compound	system	theory	remark	result
amorphous HfO2 slab (OH density 6.7 nm⁻²) after WCl5 → WCl4(ads) + Cl(ads)	H2 adsorbed, 1.19 nm² periodic slab, gas held at 10 Pa	transition-state theory on ωB97M-V//r2SCAN+rVV10	not checked against measurements; one patch of a glass that a learned potential made	log10 of the fractional coverage of physisorbed or chemisorbed intact molecules in equilibrium with the gas at 250 °C, not counting reactions -8.1
clean W(110) surface	reaction [C4H9S]* + Ru(tmm)(CO)3 → [C4H9S]Ru(tmm)(CO)2* + CO (Ru(tmm)(CO)3 = tricarbonyl(trimethylenemethane)ruthenium) at a full inhibitor layer of butanethiol (bound by BuSH → C4H9S* + ½ H2; 6.1 per nm²), less one molecule per cell,, supercell area of 1.48 nm²	rev-vdW-DF2//r2SCAN+rVV10	not checked against measurements; from a constrained structure, not a true saddle; the reference layer relaxed to a lower form; the top may be a constrained point on the way into the layer	ETS relative to the separated reactants 2.00 eV
bare TiN(100) surface	reaction SiC3H9* + Cl* → SiC2H6Cl* + CH3* at a full inhibitor layer of chlorotrimethylsilane (bound by SiMe3Cl → SiC3H9* + Cl*; 2.2 per nm²), supercell area of 1.78 nm²	transition-state theory on optB88-vdW//r2SCAN+rVV10	r2SCAN+rVV10 missed its lab check on layers' densities and losses; faster ways of decomposing weren't searched; the product can fall back, so it assumes a further step that takes 1 s; the products may lie far above their lowest places; with estimated vibrations	log10 of the net turnover frequency in s⁻¹ at 150 °C, neglecting competing reactions -5.2; log10 of the net turnover frequency in s⁻¹ at 250 °C, neglecting competing reactions -4.2; log10 of the net turnover frequency in s⁻¹ at 350 °C, neglecting competing reactions -3.5; log10 of the net turnover frequency in s⁻¹ at 450 °C, neglecting competing reactions -3.0
amorphous SiO2 with 4.1 OH per nm²	GaCl3 adsorbed on a full inhibitor layer of (dimethylamino)trimethylsilane (bound by SiMe3(NMe2) + H* → SiC3H9* + C2H7N; 2.8 per nm²), 1.45 nm² cell	r2SCAN+rVV10	one patch of a glass that a learned potential made; the slab has a lower form	smallest separation between an Ga atom of the molecule and an C atom of an inhibitor 2.39 Å; vertical distance of the precursor's Ga above the undisturbed layer's highest heavy atom 0.1 Å; sum of the Bader net atomic charges over the adsorbed molecule -0.11 e